triclinic HfZrO₄ (001) [baddeleyite (001)] contacted by TiAl₃ (112)
functional: r2SCAN+rVV10 with HSE06 band edges
remark: this method failed a lab check: a barrier's change between two metals on one substrate
Schottky barrier to the conduction band: 1.11 eV
Schottky barrier to the valence band: 4.26 eV

CuSe2 on AlGaN2(000-1)
functional: r2SCAN with HSE06 band edges
remark: this method failed its lab check
Schottky barrier to the conduction band: 3.30 eV
Schottky barrier to the valence band: 0.88 eV

ZnO (0001) with a Zr₂Pd overlayer
functional: r2SCAN with HSE06 band edges
remark: this method failed its lab check
Schottky barrier to the conduction band: -0.42 eV
Schottky barrier to the valence band: 2.92 eV

TaRu on Ge(111)
functional: r2SCAN with HSE06 band edges
remark: this method failed its lab check
Schottky barrier to the conduction band: 0.51 eV
Schottky barrier to the valence band: 0.14 eV